formula  space group  system  theory  remark  ⟨ε∞⟩  polarization-averaged long-wavelength refractive index
NaBC  P63/mmc  -3% biaxial strain in the (0001) plane  r²SCAN+D3(BJ)-ATM  doubtful  7.586  2.754